Computed values

Task: estimate the r2SCAN+rVV10 with independent particles and HSE06's gap, where absorption reaches 1 per μm result for F3P4Rb3 (space group P2/m) (remark: by direct transitions alone, 0.26 eV above the indirect gap).
Answer: photon energy at which absorption reaches 1 per μm 2.00 eV

Task: estimate the r2SCAN+rVV10 with independent particles and HSE06's gap, where absorption reaches 1 per μm result for F2KNbO2 (space group P21/m) (gap: HSE06, wavelength: 589, thickness: 500).
Answer: photon energy at which absorption reaches 1 per μm 5.56 eV